Simulation summary

With r2SCAN+rVV10, we obtain for an S atom (bonded to O and Si of the surface) of reacted atomic S (turned into HOS (with OH from the slab, on Si)) on α-quartz SiO2(0001) with 9.7 geminal silanols per nm² (coverage 0.70 per nm²) (remark: other products may be lower) a bond length between adsorbate S and surface O of 1.68 Å, a bond length between adsorbate S and surface Si of 2.12 Å and a height along the surface normal, measured from the adsorbate-free slab's topmost heavy atom of 1.0 Å.